Calculated properties

## amorphous InGaZnO4 quenched at 270 K/ps, Ga atom (with a share of the trapped electrons; neighbours O at 1.85, 1.92 and 1.96 Å; nearest metal In at 2.76 Å; 1.69 Å from the defect) at an O vacancy (charge 0; the missing O was bonded to 1 In, 1 Ga and 2 Zn; nearest metals Ga at 1.7 Å, In at 1.8 Å, Zn at 2.5 Å, Zn at 2.6 Å and Ga at 3.4 Å)
HSE06 on r2SCAN geometries results
remark: such values missed their lab check; a learned potential made the glass
quadrupole coupling C_Q of ⁷¹Ga: -20.5 MHz
field-gradient asymmetry η: 0.87